Formula & Space group & System & Theory & Result \\
\hline
Hf2CuSi2 & P4/mbm & (221) surface & r2SCAN meta-GGA & workfunction 4.21 eV \\
LiMgAg$_{3}$ & P2$_{1}$/m & (10-1) surface & r2SCAN meta-GGA & workfunction 3.44 eV \\
pyrite-type platinum dibismuthide & - & (111) surface & r2SCAN meta-GGA & surface energy 0.71 J/m2 \\
RaNi$_{2}$F$_{6}$ & P-31m & - & r²SCAN+U & volume per atom 15.8 A^3/atom \\